F segregated at the Σ3 (112)[1-10] symmetric tilt grain boundary in fcc Cu, preferred segregation site, areal solute density 1/0.63 nm⁻²; r²SCAN; solute-to-nearest-Cu distance for the F solute: 2.18 Å; F solute charge from Bader analysis: -0.77 e; atomic volume of the F solute (Voronoi): 12.1 Å3
the bcc W(110) / C40 NbSi2(0001) junction, listed from the bottom up, matched at 11:4 surface cells, strained by up to 2.1%, each crystal's close-packed rows turned from the last one's by 11°; LAK + Landauer transport (remark: the same calculation in r2SCAN missed its lab check on sharp joins of pure metals; an idealized interface); Sharvin-corrected specific resistance: 3.06 fΩ m²; average electron reflection coefficient, incident from the bottom W: 72.4 %; mean reflection probability, electrons incident from upper NbSi2: 44.5 %; Landauer conductance divided by cross-sectional area: 0.1910 ×10¹⁵ S/m²
amorphous InGaZnO4 of low density (5.53 g/cm³), Zn atom (neighbours O at 1.92, 1.96 and 2.15 Å; H at 1.61 Å; nearest metal Zn at 2.83 Å; 1.61 Å from the defect) at interstitial H (charge -1; as H on metal; nearest metals Zn at 1.6 Å, Zn at 1.7 Å, Zn at 2.9 Å, Zn at 3.1 Å and In at 3.3 Å); LAK on r²SCAN geometries (remark: such values missed their lab check; a learned potential made the glass; usually not the lowest form at this charge); ⁶⁷Zn quadrupole coupling constant (C_Q): 25.2 MHz; electric-field-gradient (EFG) asymmetry η: 0.54
rocksalt tantalum(IV) carbide [Fm-3m], point defect Sn_Ta; GGA-PBEsol (remark: not checked against measurements); formation energy change ΔE_form for a -1.5% hydrostatic change in cell volume: 133 meV; formation energy change ΔE_form for a +1.5% hydrostatic change in cell volume: -136 meV; E_f(ε) − E_f(0) for biaxial strain ε = -2% in the (001) plane: 275 meV; E_f(ε) − E_f(0) for biaxial strain ε = +2% in the (001) plane: -319 meV; strain-induced shift in formation energy, uniaxial stress along [100], ε = -1%: 63 meV; strain-induced shift in formation energy, uniaxial stress along [100], ε = +1%: -68 meV
beta-trisilicon tetranitride, nearest-neighbor B_Si–B_Si pair, lowest formation energy configuration for each q; HSE (remark: not checked against measurements); defect relaxation volume in charge state -1 at EF = E_VBM: -13.4 Å3; defect relaxation volume in charge state -1 at EF = E_CBM: -15.6 Å3
SiO2 with an amorphous structure, one NO molecule, deepest energy well in a single cell, centered 2.96 Å from the closest atom of the undisturbed matrix, with a closest contact of 2.77 Å between N and O; PBE0-D3(BJ) on r²SCAN+rVV10 geometries (remark: not checked against measurements; a learned potential made the glass; the search can miss sites where the gas takes an electron or reacts); insertion energy (from the gas phase, negative when bound): -0.26 eV
a-In–Ga–Zn–O with cation ratio In:Ga:Zn = 2:1:3, O atom (bonded to 1 Ga and 2 Zn; 2.79 Å from the defect) at an O vacancy holding two H (charge +2; as one H on metal and a hydroxyl; the missing O was bonded to 1 In and 3 Zn; nearest metals Zn at 1.7 Å, Zn at 2.2 Å, Zn at 2.2 Å, In at 2.5 Å and Zn at 3.0 Å); r²SCAN (remark: such values missed their lab check; a learned potential made the glass); electric quadrupole coupling constant C_Q of the O-17 nucleus: -3.70 MHz; electric-field-gradient (EFG) asymmetry η: 0.89
dissociative (e,2e) reaction of gas-phase NiBr leading to Br⁺ and atomic Ni; B2GP-PLYP-D3(BJ)//ωB97X-D3(BJ) (remark: not checked against measurements; includes a large, rough spin-orbit shift); thermodynamic threshold (T = 0 K): 15.05 eV
SiO2/Si(111) interface, Si atom (bonded to 1 H at 1.71 Å and 4 Si at 2.35 to 2.54 Å; bonded to the added H; 3.6 Å into the Si from the interface) at interstitial H (charge -1; 3.0 Å into the Si from the interface) in a stack; HSE06 ΔSCF (remark: atoms' shifts narrowly missed their lab check; one small model of the interface; the frozen core made Si's shifts 12% too large in test molecules); Si 2p CLS vs. the same atom with the defect absent: -0.49 eV
POF3/Rh(111); detailed balance with unit sticking on r²SCAN+rVV10//rev-vdW-DF2 (remark: the same calculation in rev-vdW-DF2 missed its lab check on binding energies; some starts fell apart, so it may be short-lived; the slab's lower magnetic state isn't used); log10 k_des(200 °C) in s⁻¹: 9.8; log10 k_des(300 °C) in s⁻¹: 10.9; log10 k_des(400 °C) in s⁻¹: 11.7
reaction Ta(CH3)3Cl2(g) + SiH4(g) → Ta(SiH3)(CH3)2Cl2(g) + CH4(g); PW6B95-D3(BJ)//ωB97X-D3(BJ) (remark: not checked against measurements); reaction enthalpy ΔHr (298 K): -12.6 kJ/mol
bare Si(100), with buckled dimers (p(2×2)), Cl atom (bonded to Zr; one of 2 alike) of intact adsorbed ZrCl4, coverage 0.85 per nm²; HSE06 ΔSCF on r²SCAN+rVV10 geometries (remark: not checked against measurements; partly dissociated, with a bond stretched by over 18%; at best metastable, as a reacted form is lower); Cl 2p3/2 XPS chemical shift referenced to the Cl atom bonded to Zr in the free ZrCl4 molecule: -2.93 eV